formula & symmetry & system & method & result \\
\hline
monoclinic ordered TiGe$_{0.5}$Si$_{1.5}$ & No. 5 & (100) facet, 6.4 Å thick film & GGA-PBE & mean NN distance 2.558 Å; geometric slab thickness excluding atomic radii 4.527 Å; shortest interatomic distance 2.519 Å \\
rhombohedral Zr$_2$CN & No. 166 & (10-10) facet, 4.7 Å thick film & GGA-PBEsol & mean NN distance 2.111 Å; geometric slab thickness excluding atomic radii 4.703 Å; shortest interatomic distance 2.012 Å \\
CdTe & - & (110)-oriented slab, thickness of about 9 Å, with substitution of the outermost Te by Se & GGA-PBE & mean NN distance 2.703 Å; separation of the outermost nuclei along the surface normal 7.003 Å; nearest-neighbour distance from a substitution site to the rest of the slab 2.656 Å \\
tetragonal ordered Ba$_{0.5}$Sr$_{0.5}$ZrO$_3$ & No. 121 & (100) facet, 8.8 Å thick film & GGA-PBE & mean NN distance 2.149 Å; geometric slab thickness excluding atomic radii 7.885 Å; shortest interatomic distance 1.930 Å \\